TiTaNb2N4 (No. 156), at the lattice parameters of ZrTaNb2N4 / GGA-PBEsol / ⟨dNN⟩ 2.203 Å / average distance from the Ti site to its 6 nearest neighbors 2.190 Å
CaMn2P2 (No. 164), ferromagnetic configuration / r²SCAN / magnetic moment per atom 1.1 μB per atom